[HSE06] rhombohedral Fe17La2 in R-3m, #166: density of states within about 0.4 eV of the Fermi energy = 0.430 states/eV per atom, spin polarisation near the Fermi level = -41.78 %, maximum atom-resolved spin moment = 3.018 μB
[r2SCAN] tetragonal In2AgMnTe4 in I-42m, #121: net spin moment = 0.52 μB/atom